compound & space group & functional & lowest optical phonon at the zone centre (negative if imaginary) [cm⁻¹] \\
\hline
LuPd4In & F-43m & PBEsol & -60.79 \\
GaSc$_{2}$Zr & #123 & HSEsol & 122.5 \\